Calculated properties

Task: estimate the r²SCAN result for PdAuSe2 (space group R-3m).
Answer: unscreened plasma energy of free electrons 3.89 eV, least unscreened plasma energy over polarisations 3.48 eV, lowest plasmon 15.31 eV, sunlight absorbed by an opaque piece 54 %, daylight through a 10 nm film 32 % and width of hyperbolic range 0.05 eV

Q: What does r²SCAN+U give for Cs5U2F12 (space group C2/m)?
A: The net moment is 0.26 μB per atom.

Q: What does r²SCAN give for La17Al4Si9N33 (space group F-43m)?
A: The electrons per atom (filled shells, La 5d) is 1.3, the band centre from the valence band top (filled shells, La 5d) is -2.28 eV, the electrons per atom (filled shells, La 4f) is 0.2, the band centre from the valence band top (filled shells, La 4f) is -1.36 eV, the electrons per atom (filled shells, Al 3p) is 0.8 and the band centre from the valence band top (filled shells, Al 3p) is -3.09 eV.

Q: What does HSE give for Li2AgRhF8 (space group Cmmm)?
A: The theoretical least direct gap is 2.06 eV.

Q: What does r²SCAN give for TiWC2 (space group R-3m)?
A: The volume is 10.2 Å³ per atom.

Task: estimate the r²SCAN result for Li2PrIrH8 (space group P-3m1).
Answer: volume 9.2 Å³ per atom

Q: What does r²SCAN give for Mg5Pt4Ag (space group P4/mmm)?
A: The colour CIELAB (L*) is 86, the colour CIELAB (a*) is 1, the colour CIELAB (b*) is 4 and the colour CIELAB (C*) is 4.

Task: estimate the r²SCAN+rVV10 shifted to the HSE06 gap result for CsReH2Cl8 (space group P-1).
Answer: theoretical onset above band gap 0.01 eV, onset of direct absorption at 10 per μm 1.29 eV, direct absorption at 589 nm 0.29 per μm and efficiency of an ideal solar cell 0.5 μm thick by direct absorption 17.0 %

Task: estimate the r²SCAN result for Sr2Pd3ZnSb4 (space group P-4m2).
Answer: mean Bader basin volume (Sr) 19.8 Å³, mean Bader basin volume (Pd) 23.0 Å³, mean Bader basin volume (Zn) 17.1 Å³ and mean Bader basin volume (Sb) 27.8 Å³

Q: What does r²SCAN+rVV10 give for SrLaY2Se4 (space group P2/m)?
A: The theoretical band gap is 0.00 eV.

Task: estimate the r²SCAN result for Sr2Fe3O3S2 (space group Pbam).
Answer: distance to the next valence band of its spin 0.01 eV

Q: What does r²SCAN+U give for Fe2Ta2O7 (space group C2/m)?
A: The electrons per atom (filled shells, Fe 3d) is 6.2, the band centre from the valence band top (filled shells, Fe 3d) is -3.46 eV, the electrons per atom (filled shells, Ta 5d) is 2.4, the band centre from the valence band top (filled shells, Ta 5d) is -5.43 eV, the electrons per atom (filled shells, O 2p) is 5.0 and the band centre from the valence band top (filled shells, O 2p) is -4.28 eV.

Task: estimate the r²SCAN result for CaRu6P4 (space group P-6m2).
Answer: shear modulus 108 GPa, Young's modulus 282 GPa, Poisson ratio 0.30, density 8.36 g/cm³, hydrostatic bulk modulus 236 GPa and universal anisotropy index 0.15

Task: estimate the r²SCAN + SOC result for V4Rh5As5 (space group I-4).
Answer: valence spin splitting 0.00 meV, valence spin splitting coefficient α 0.05 eV Å and conduction spin splitting 0.00 meV

Q: What does r²SCAN give for ScNi3As2 (space group C2/m)?
A: The mean Bader basin volume (Sc) is 11.1 Å³, the mean Bader basin volume (Ni) is 12.2 Å³ and the mean Bader basin volume (As) is 17.9 Å³.

Q: What does r²SCAN+rVV10 give for C12H16K2N12O16Zn (space group C2/m)?
A: The electrons per atom (filled shells, O 2p) is 4.8, the band centre from the valence band top (filled shells, O 2p) is -2.80 eV, the electrons per atom (filled shells, N 2p) is 4.0, the band centre from the valence band top (filled shells, N 2p) is -4.91 eV, the electrons per atom (filled shells, H 1s) is 0.4 and the band centre from the valence band top (filled shells, H 1s) is -7.13 eV.

Task: estimate the r²SCAN result for Zr2NbFe5B2 (space group P4/mbm).
Answer: absorption of a small sphere in water (400 to 700 nm) 8.3 μm²/μm³ and absorption of a small sphere in water (700 to 1350 nm) 2.2 μm²/μm³

Task: estimate the r²SCAN result for MnFe4Ga (space group P-1).
Answer: field gradient Vzz (Mn) 2.00 ×10²¹ V/m², field gradient's asymmetry (Mn) 0.68, quadrupole coupling size (Mn) 16.0 MHz, highest NQR line (Mn) 4.46 MHz, field gradient Vzz (Ga) -1.17 ×10²¹ V/m² and field gradient's asymmetry (Ga) 0.62

Task: estimate the r²SCAN+U result for CaMn4O8 (space group C2/m).
Answer: nearest neighbours (Mn–O) 1.88 Å and nearest neighbours (Ca–O) 2.38 Å

Task: estimate the HSE result for K4YNp3S8 (space group R-3m).
Answer: theoretical band gap 1.45 eV

Task: estimate the r²SCAN+rVV10 result for Rb3Na3CdBr8 (space group R-3m).
Answer: field gradient Vzz (Rb) -4.59 ×10²¹ V/m², field gradient's asymmetry (Rb) 0.11, quadrupole coupling size (Rb) 14.8 MHz, highest NQR line (Rb) 7.42 MHz, field gradient Vzz (Na) 0.26 ×10²¹ V/m² and field gradient's asymmetry (Na) 0.17

Task: estimate the r²SCAN result for LaCu3Zn2 (space group P6/mmm).
Answer: interband ε2 (0.5 eV) 100, interband ε2 (0.75 eV) 53, interband ε2 (1 eV) 43, interband ε2 (1.25 eV) 33, interband ε2 (1.5 eV) 20 and interband ε2 (2 eV) 8.8

Q: What does r²SCAN+rVV10 give for KPuI6 (space group R-3)?
A: The hole mass (in the ab plane) is 8.7 m_e and the hole mass (along c) is 6.2 m_e.

Q: What does r²SCAN give for Ti6ZnSb2 (space group P-62m)?
A: The nearest neighbours (Ti–Zn) is 2.51 Å and the nearest neighbours (Ti–Sb) is 2.78 Å.